compound	case	method	remark	BDE at 0 K [eV]
gas-phase dissociation EtCHO → CH3CH2CO + H	parent molecule: propanal	ωB97M-V//ωB97X-D3(BJ)	not checked against measurements	3.77
the gas-phase dissociation Ta(OMe)3 → Ta(OMe)2 + OCH3	-	PBE0-D3(BJ)//ωB97X-D3(BJ)	not checked against measurements; a ground state's spin is unsure	4.70
InCl2(OCH2CF3) → InCl(OCH2CF3) + Cl (gas phase)	-	PBE0-D3(BJ)//ωB97X-D3(BJ)	not checked against measurements	3.66
NOI → NI + O (gas phase)	-	B2GP-PLYP-D3(BJ)//ωB97X-D3(BJ)	not checked against measurements	5.41
homolytic cleavage of the Ca–H bond in gaseous CaH	-	PBE0-D3(BJ)//ωB97X-D3(BJ)	not checked against measurements	1.79
gas-phase dissociation Mg(NH2)(NEtMe) → Mg(NH2) + NEtMe	-	B2GP-PLYP-D3(BJ)//ωB97X-D3(BJ)	not checked against measurements	2.95
gas-phase dissociation AsCl2(NHtBu) → AsCl2 + NHtBu	-	r2SCAN-D4//ωB97X-D3(BJ)	not checked against measurements	2.62
the gas-phase dissociation ZrF2Cl2 → ZrFCl2 + F	-	PBE0-D3(BJ)//ωB97X-D3(BJ)	not checked against measurements	6.43
CrO2I2 → CrO2I + I (gas phase)	-	ωB97M-V//ωB97X-D3(BJ)	not checked against measurements; unsure, as CCSD(T) disagrees; the double hybrid and the other functionals disagree	1.47
the gas-phase dissociation dmap → CH2NMe2 + MeCHO	parent molecule: 1-dimethylamino-2-propoxyl radical	ωB97M-V//ωB97X-D3(BJ)	not checked against measurements	-0.03
MgF(OH) → Mg(OH) + F (gas phase)	-	r2SCAN-D4//ωB97X-D3(BJ)	not checked against measurements	5.91
the gas-phase dissociation Ru(acac)2(CO) → Ru(acac)(CO) + acac	acac: acetylacetonato	B2GP-PLYP-D3(BJ)//ωB97X-D3(BJ)	not checked against measurements	3.98
RuH(CO)2 → Ru(CO)2 + H (gas phase)	-	CCSD(T)//ωB97X-D3(BJ)	not checked against measurements	2.55
gas-phase dissociation ZnMe(OCH2CF3) → ZnMe + OCH2CF3	-	r2SCAN-D4//ωB97X-D3(BJ)	not checked against measurements	3.82
the gas-phase dissociation BI → B + I	-	PBE0-D3(BJ)//ωB97X-D3(BJ)	not checked against measurements	3.48
dissociation of gaseous C2F5Cl into CF2Cl and CF3	parent molecule: chloropentafluoroethane	CCSD(T)//ωB97X-D3(BJ)	not checked against measurements	4.01
gas-phase dissociation NiCl2(NCMe) → NiCl2 + MeCN	NCMe: acetonitrile	B2GP-PLYP-D3(BJ)//ωB97X-D3(BJ)	not checked against measurements	1.00
SiHBr2 → SiBr2 + H (gas phase)	-	CCSD(T)//ωB97X-D3(BJ)	not checked against measurements	2.01
dissociation of gaseous ScH2(NH2) into ScH2 and NH2	-	CCSD(T)//ωB97X-D3(BJ)	not checked against measurements	4.57
gas-phase dissociation GeH2(NMe2)2 → GeH2(NMe2) + NMe2	-	r2SCAN-D4//ωB97X-D3(BJ)	not checked against measurements	2.64
the gas-phase dissociation GaMe3(NH3) → GaMe3 + NH3	-	r2SCAN-D4//ωB97X-D3(BJ)	not checked against measurements	0.70
gas-phase dissociation OEt → HCHO + CH3	parent molecule: ethoxyl radical	r2SCAN-D4//ωB97X-D3(BJ)	not checked against measurements; a structure keeps a stray imaginary mode	0.62
gas-phase dissociation TeMeBr → TeBr + CH3	-	B2GP-PLYP-D3(BJ)//ωB97X-D3(BJ)	not checked against measurements	2.13
gas-phase dissociation TaCl3(NEtMe) → TaCl3 + NEtMe	-	B2GP-PLYP-D3(BJ)//ωB97X-D3(BJ)	not checked against measurements; a ground state's spin is unsure	3.99